Calculated properties

* PtMoSe4 (space group C2/m, monoclinic): GFN1-xTB (tight binding) (remark: doubtful: it relaxed to a cell whose proportions differ from the given one's by over 8%; without LO-TO splitting) highest phonon wavenumber at q = 0 (without LO–TO splitting) 208 cm-1
* C2H8N4O3 (space group P21/c, monoclinic), at 2 GPa: rVV10 (remark: without LO-TO splitting) highest phonon wavenumber at q = 0 (without LO–TO splitting) 3406 cm-1
* Zn3STe2 (space group P3m1, trigonal): PBEsol (remark: without LO-TO splitting) highest phonon wavenumber at q = 0 (without LO–TO splitting) 319 cm-1
* Ru7Ga3 (space group C2/m, monoclinic): MACE-MPA-0 (machine-learned potential) (remark: without LO-TO splitting) highest phonon wavenumber at q = 0 (without LO–TO splitting) 219 cm-1
* C3H9Br2IS (space group C2/c): PBEsol (remark: without LO-TO splitting) highest phonon wavenumber at q = 0 (without LO–TO splitting) 3070 cm-1
* BaAl4S7 (space group C2/c, monoclinic): MACE-MPA-0 (machine-learned potential) (remark: without LO-TO splitting) highest phonon wavenumber at q = 0 (without LO–TO splitting) 484 cm-1
* VTa2Si2 (space group P4/mbm, tetragonal): MACE-MPA-0 (machine-learned potential) (remark: without LO-TO splitting) highest phonon wavenumber at q = 0 (without LO–TO splitting) 472 cm-1
* TiWCo5Pt (space group Pmm2, orthorhombic): PBEsol (remark: without LO-TO splitting) highest phonon wavenumber at q = 0 (without LO–TO splitting) 278 cm-1
* C20H14N2S6 (space group P21/c, monoclinic), at 4.5 GPa: HSE06+D3(BJ) (remark: without LO-TO splitting) highest phonon wavenumber at q = 0 (without LO–TO splitting) 3251 cm-1
* Ti3MoCo2 (space group P-3m1): PET-OMat-S (machine-learned potential) (remark: without LO-TO splitting) highest phonon wavenumber at q = 0 (without LO–TO splitting) 266 cm-1
* Ge2Pb9C5 (space group R3m, rhombohedral): PET-OMAD-S (machine-learned potential) (remark: without LO-TO splitting) highest phonon wavenumber at q = 0 (without LO–TO splitting) 627 cm-1
* K2ZrPoO6 (space group Fm-3m, cubic): PBEsol (remark: without LO-TO splitting) highest phonon wavenumber at q = 0 (without LO–TO splitting) 770 cm-1
* Ti2MnFePd2Al2 (space group P-4m2): MACE-MPA-0 (machine-learned potential) (remark: without LO-TO splitting) highest phonon wavenumber at q = 0 (without LO–TO splitting) 288 cm-1
* PdCu2Al3 (space group P4/mmm, tetragonal): MACE-MPA-0 (machine-learned potential) (remark: without LO-TO splitting) highest phonon wavenumber at q = 0 (without LO–TO splitting) 316 cm-1
* Ca2NiCd3Ga4 (space group P-4m2, tetragonal): PBEsol (remark: without LO-TO splitting) highest phonon wavenumber at q = 0 (without LO–TO splitting) 216 cm-1
* MnPt6Ni (space group P4/mmm, tetragonal): PET-OMat-S (machine-learned potential) (remark: without LO-TO splitting) highest phonon wavenumber at q = 0 (without LO–TO splitting) 200 cm-1
* Fe7Co3PdNi3 (space group P4mm, tetragonal): PET-OMat-S (machine-learned potential) (remark: without LO-TO splitting) highest phonon wavenumber at q = 0 (without LO–TO splitting) 273 cm-1
* Pb2CoPO6 (space group Fm-3m, cubic): MACE-MPA-0 (machine-learned potential) (remark: without LO-TO splitting) highest phonon wavenumber at q = 0 (without LO–TO splitting) 703 cm-1
* CsCaClBr2 (space group Cmcm): PBEsol (remark: without LO-TO splitting) highest phonon wavenumber at q = 0 (without LO–TO splitting) 224 cm-1
* Zn2Ga3AlO8 (space group R-3m): MACE-MPA-0+D3(BJ) (machine-learned potential) (remark: without LO-TO splitting) highest phonon wavenumber at q = 0 (without LO–TO splitting) 679 cm-1
* C4H3BrN2 (space group P21/c, monoclinic), at 2 GPa: HSE06+D3(BJ) (remark: without LO-TO splitting) highest phonon wavenumber at q = 0 (without LO–TO splitting) 3216 cm-1
* Hf4CoSe8 (space group C2/m, monoclinic): PET-OMat-S (machine-learned potential) (remark: without LO-TO splitting) highest phonon wavenumber at q = 0 (without LO–TO splitting) 218 cm-1
* ordered Ge0.75Si0.25 (space group P21/m, monoclinic), +1% biaxial strain in the (001) plane: CHGNet 0.3.0 (machine-learned potential) (remark: without LO-TO splitting) highest phonon wavenumber at q = 0 (without LO–TO splitting) 364 cm-1
* LuZr4TiGe4 (space group P4/m, tetragonal): SevenNet-l3i5 (machine-learned potential) (remark: without LO-TO splitting) highest phonon wavenumber at q = 0 (without LO–TO splitting) 237 cm-1